{"formula": "Y4P3Se", "sg": "I4/mmm, No. 139", "xc": "DFT (LDA)", "density of states within about 0.4 eV of the Fermi level [states/eV per atom]": 0.234}
{"formula": "TaNbCo3Al3", "sg": "P4mm, No. 99", "xc": "WC", "density of states within about 0.4 eV of the Fermi level [states/eV per atom]": 0.827}
{"formula": "BaCuGa3", "sg": "I4mm, No. 107", "xc": "DFT-PBEsol", "density of states within about 0.4 eV of the Fermi level [states/eV per atom]": 0.443}
{"formula": "NbWCrN3", "sg": "Cm, No. 8", "case": "Fe(Cr) defect, 1 in 4", "xc": "DFT-PBEsol", "density of states within about 0.4 eV of the Fermi level [states/eV per atom]": 0.300, "spin polarisation near the Fermi level [%]": -32.42, "net spin moment of the cell [μB]": 0.255, "largest spin moment on one atom [μB]": 2.712}
{"formula": "SnMoPtSe6", "sg": "Cm", "xc": "DFT (r2SCAN)", "density of states within about 0.4 eV of the Fermi level [states/eV per atom]": 0.435}
{"formula": "TaNb2W5", "sg": "Cmcm", "xc": "DFT-PBEsol", "density of states within about 0.4 eV of the Fermi level [states/eV per atom]": 0.513}
{"formula": "Sc2Zn3In3", "sg": "Pmmm, No. 47", "xc": "r2SCAN+SOC", "density of states within about 0.4 eV of the Fermi level [states/eV per atom]": 0.449}
{"formula": "ScPdAuZn", "sg": "F-43m, No. 216", "case": "neutral Au(Pd) defect, 32-atom cell", "xc": "DFT-PBEsol", "density of states within about 0.4 eV of the Fermi level [states/eV per atom]": 0.471}
{"formula": "Hf2MoGa5", "sg": "I4/mmm, No. 139", "xc": "r2SCAN+SOC", "density of states within about 0.4 eV of the Fermi level [states/eV per atom]": 0.457}
{"formula": "Mg6Ga5N", "sg": "R-3c, No. 167", "xc": "WC", "density of states within about 0.4 eV of the Fermi level [states/eV per atom]": 0.272}
{"formula": "WMo5Ir4Pt2", "sg": "Pmm2, No. 25", "case": "neutral W(Pt) defect (site 1 of 2), 48-atom cell", "xc": "hybrid DFT (HSE06)", "density of states within about 0.4 eV of the Fermi level [states/eV per atom]": 0.525}
{"formula": "Y8GeSe3S3", "sg": "R-3m, No. 166", "xc": "MGGAC", "density of states within about 0.4 eV of the Fermi level [states/eV per atom]": 0.401}